## free-standing (112) slab of tetragonal (P42/nmc) HfO2 with 8 cation layers, top and bottom surfaces each with 1 O swapped for as many NH per 36 Å², Miller indices of the 3.6 × 3.6 × 5.2 Å cell
HSE06 on r2SCAN+rVV10 geometries results
remark: not checked against measurements; the bare film is only metastable; it may have no barrier to the lower form; only metastable
energy of reaction of the bare film with NH3 to release H2O, per O replaced by NH (exothermic if negative): 0.607 eV

## a free-standing (001) film of 6 cation layers cut from tetragonal (P42/nmc) ZrO2, indexed on a 3.6 × 3.6 × 5.2 Å cell, with 4 H2O taken up on each face per 26 Å² cell
r2SCAN on r2SCAN+rVV10 geometries results
remark: the same calculation in r2SCAN+rVV10 missed its lab check; the bare film is only metastable; it may have no barrier to the lower form; only metastable
binding energy per adsorbed H2O relative to the pristine film (negative for favorable binding): -0.879 eV

## antipolar o-Hf0.5Zr0.5O2 (010) film (Pbca, freestanding, 6 cation layers thick), indices based on a 10.0 × 5.2 × 5.1 Å unit cell, layered Hf/Zr ordering, 2 adsorbed HF per face, 51 Å² surface cell
PBEsol on r2SCAN+rVV10 geometries results
remark: not checked against measurements; the bare film is only metastable
binding energy per adsorbed HF relative to the pristine film (negative for favorable binding): -2.476 eV